Simulation summary

| crystal | symmetry | method | result | observed |
|---|---|---|---|---|
| lonsdaleite (C) | P6₃/mmc | PBE+D3(BJ) | theoretical band-gap energy 3.30 eV | C (diamond, Fd-3m): band gap 5.33 eV |
| ordered AlP₀.₇₅Sb₀.₂₅ | P1 | PBE0 | theoretical max. energy gap near E_F 2.065 eV; theoretical highest occupied to lowest unoccupied eigenvalue gap 2.065 eV | - |